Computed values

At the r²SCAN+rVV10 level, BaTiN2 [P21/c] shows a total magnetic moment per atom of 0.00 μ_B/atom.
At the r²SCAN level, the Sr5LaAlHf3Ge2O18 (0 0 1) surface [P21/m] (against: GaN) (remark: from the mean of two faces 1.3 eV apart; about 0.3 eV more on a face of like energy) shows a semilocal ionization energy of 4.84 eV and an electron affinity Eea calculated with a semilocal XC functional of 0.11 eV.
According to r²SCAN+rVV10, dolomite-type MgSn(BO3)2 has a formation energy from the elements of -2.57 eV per atom.
At the GGA-PBEsol level, CrCoB [Pnma] shows a volume per atom of 8.8 Å3/atom.
At the r²SCANh level, KSr2YTe4 [Cmmm] shows a formation energy from the elements of -1.90 eV per atom.
According to r²SCAN, the (100) surface of MgMnO3 [C2/m] has an E_surf of 0.93 J m-2.
At the r²SCAN+rVV10 level, TlCaAl3Si5O16 [P-1] shows a modulus of rigidity of 31 GPa and a Young's modulus E of 79 GPa.
According to r²SCAN, the (130) surface of VW2CoB3 [Cmcm] (no spin) has an E_surf of 3.36 J m-2.
According to r²SCAN+rVV10, SrCuInS3 [Cmcm] has a volume per atom of 20.5 Å3/atom.
According to HSE, Y3ScAl4O12 [Pm] has a calculated band gap Eg of 6.56 eV.
According to r²SCAN+rVV10, Rh3GaAs2 [P21/m] has a formation energy from the elements of -0.57 eV per atom.
At the r²SCAN level, NaMg2Ta3Re2 [P4/mmm] shows a ⟨γ⟩_Wulff of 0.77 J m-2, a fraction of the Wulff shape covered by the predominant {hkl} family of 71 %, an equilibrium morphology flatness of 4.59, an elongation of the Wulff shape of 1, a sphericity of the equilibrium crystal shape of 0.64 and a formation energy ΔEf for a 5 nm crystallite of 0.210 eV per atom.
According to HSE, ordered Cd0.5Zn0.5SnO3 [Pmc21] has a calculated minimum direct energy gap of 2.78 eV and a calculated energy gap including spin-orbit interaction of 2.72 eV.
At the r²SCAN level, the Sc2RuTe2 (1 0 0) surface [I-42d] shows an E_surf of 0.80 J m-2.
According to r²SCAN+U, Y6GeV5O24 [I-4m2] has a volume per atom of 13.4 Å3/atom.
According to r²SCAN, the LaTiTaO6 (10-11) surface [P-31m] has an E_surf of 1.05 J m-2.